4H-SiC (P63mc) doped with 3.8×10²⁰ cm⁻³ B (0.781% of the Si sublattice), periodic array of neutral dopants, site beside 4 C (hexagonal), at the undoped r2SCAN lattice, site symmetry 3m, no spin-orbit coupling
functional: LAK on r2SCAN geometries
remark: not checked against measurements
computed host bandgap before doping: 3.008 eV

the reaction CH2CN* → CHCN* + H* on W(110)
functional: r2SCAN+rVV10//rev-vdW-DF2
remark: not checked against measurements
ΔE_r (each adsorbed species calculated separately): -0.45 eV

CHC adsorbed on Si-terminated NbSi2(10-12)
functional: r2SCAN+rVV10//rev-vdW-DF2
remark: the same calculation in rev-vdW-DF2 missed its lab check
ΔE_f [CH4(g)/H2(g) reference]: 2.38 eV

amorphous ternary oxide containing indium and gallium in a mole ratio of 1 to 1, 15 non-hydroxyl O atoms (those within 4 Å of the defect) at interstitial H (charge +1; as a hydroxyl; nearest metals Ga at 2.4 Å, In at 2.7 Å, Ga at 2.8 Å, In at 2.9 Å and In at 3.1 Å)
functional: r²SCAN
remark: not checked against measurements; a learned potential made the glass; includes a lasting rearrangement of the glass; without the cell's charged background, about 0.2 eV higher per unit of positive charge
initial-state ⟨E_B(defect) − E_B(no defect)⟩ for the O 1s level of the same atoms: 0.15 eV

amorphous ternary oxide containing indium and zinc in a mole ratio of 2 to 1, Zn atom (bonded to 4 O; 2.42 Å from the defect) at interstitial H (charge +1; as a hydroxyl; nearest metals Zn at 2.4 Å, In at 2.7 Å, In at 2.7 Å, Zn at 2.8 Å and In at 2.9 Å)
functional: r²SCAN
remark: such values missed their lab check; a learned potential made the glass; includes a lasting rearrangement of the glass; the sign means little, as η is near 1
⁶⁷Zn quadrupolar coupling constant C_Q: 21.1 MHz
EFG asymmetry parameter η: 0.94

α-quartz silica, H interstitial, charge 0, spin 1/2, about C2 symmetry, nucleus: O with 2 Si at 1.61 Å, 2.31 Å from the atom with the most spin, mean of 2 alike
functional: PBEsol on HSE06 geometries
remark: this charge is never the stable one
¹⁷O isotropic hyperfine coupling constant: -32.3 MHz
anisotropic part b of the ¹⁷O hyperfine interaction (A∥ = a_iso + 2b): -4.73 MHz
nuclear quadrupole coupling constant of ¹⁷O: -5.23 MHz
spin density integrated over the atom's Voronoi cell: 0.029 electrons

an adatom of Al on free-standing monolayer 2H-MoSe2
functional: r2SCAN+rVV10
remark: depends on the cell's size; not checked against measurements
binding energy of the free neutral atom to the sheet (positive if bound): 1.44 eV

gaseous BH3(PH3)⁺, doublet, cation of: trihydrido(phosphine)boron
functional: ωB97X-D3(BJ)
net Hirshfeld charge on the B atom: 0.09 e
q_min (Hirshfeld, one terminal H on central B): 0.00 e
maximum Hirshfeld charge among terminal H ligands on the B center: 0.12 e
phosphine ligand charge (Hirshfeld): 0.67 e
Hirshfeld spin on B: 0.52
minimum Hirshfeld N_α − N_β for one terminal H on the central B: 0.02

single As dopant replacing a host atom 0.7 Å under the Mo(111) surface
functional: rev-vdW-DF2
height of the arsenic atom over the uppermost atoms of the pristine surface: -0.49 Å
As off-centering distance: 0.23 Å
shortest d(As–Mo): 2.68 Å
AIM atomic charge q_As: -0.75 e
Δr_max (host atoms): 0.08 Å

polar orthorhombic (Pca21) ZrO2 with Sr on 3.12% of the cation sites and compensating vacancies on 1.56% of the O sites, (001) film at +1% biaxial strain, one quasi-random Zr31SrO63 cell, uniform polarization reversal with the polar and spacer layers swapping roles
functional: r²SCAN
remark: not checked against measurements
energy difference between the reversed and initial states at fixed dopant positions: 15.9 meV per formula unit
half of the polarisation reversal 2P_s along the c-axis: 42.8 μC cm⁻²

bare (110) face of RuAl, surface Ru atom (bonded to 6 Al and 4 Ru, and to Cl of the adsorbate; 0.1 Å above the adsorbate-free surface's top heavy atom; one of 2 alike) beside reacted SiH3Cl (split into SiH (on Ru), 2 × H (on Ru) and Cl (on Al and Ru)), coverage 1.00 per nm²
functional: RPBE ΔSCF on r2SCAN+rVV10 geometries
remark: its lab check passed, but had no case like this; other products may be lower
ΔE_B(Ru 3d5/2) relative to the substrate line: -0.01 eV

elementary step *Ti(N(CH3)2)4 → *Ti(N(CH3)2)3 + *N(CH3)2 over the Al-terminated Al3Ti (110) facet
functional: RPBE//rev-vdW-DF2
remark: this method puts whole depositions too far uphill
ΔE_r (each adsorbed species calculated separately): -1.47 eV

layered hexagonal GaN, held flat, stress-free
functional: r2SCAN+rVV10
volume per cation site: 22.22 Å³
c/a lattice parameter ratio: 1.428

hexagonal tantalum disilicide [P6_222, no. 180], 0.2 at.% excess Ta
functional: r2SCAN + dilute-defect thermodynamics
remark: this method missed its lab check on diffusion in compounds
in-plane (⟂ c) effective diffusion activation energy at 300 °C, Si vacancy mechanism, including formation and migration terms: 1.50 eV
E_a = E_f + E_m for diffusion in the ab plane mediated by Ta antisite-vacancy pairs at 300 °C, effective value: 2.49 eV
basal-plane apparent activation energy for diffusion by the Si interstitial mechanism at 300 °C, formation plus migration: 5.65 eV

wurtzite aluminum nitride [P6_3mc, no. 186], vacancy–C complex (V(Al)–C(N)), in its lowest form at each charge
functional: r²SCAN
remark: the pair may not be bound; not checked against measurements
algebraically smallest eigenvalue of P_ij, the elastic dipole tensor, in the -3 charge state with E_F at the valence-band edge (positive if the crystal expands): -8.8 eV
intermediate principal value of the elastic dipole tensor (positive = expansive) for charge state -3, Fermi level at the VBM: 22.2 eV
largest elastic dipole eigenvalue at charge -3, Fermi energy at the valence-band maximum (positive if the lattice expands): 27.2 eV

bare (100) face of TiN, surface Ti atom (bonded to 5 N, and to Cl of the adsorbate; 0.1 Å above the adsorbate-free surface's top heavy atom) beside adsorbed atomic Cl, coverage 0.86 per nm²
functional: r2SCAN+rVV10
shortest Ti–N bond length: 2.13 Å
longest Ti–N bond length: 2.19 Å
length of the Ti-Cl bond to the adsorbed species: 2.35 Å